Compound, Symmetry, Theory, Result
CrPa4O10, P-1, DFT (r2SCAN), average QTAIM atomic volume of Cr 10.8 Å³; average QTAIM atomic volume of Pa 15.6 Å³; average QTAIM atomic volume of O 12.3 Å³
cubic Tl₃NbS₄, "I4̄3m, no. 217", r2SCAN+rVV10, average QTAIM atomic volume of Tl 29.2 Å³; average QTAIM atomic volume of Nb 14.2 Å³; average QTAIM atomic volume of S 30.2 Å³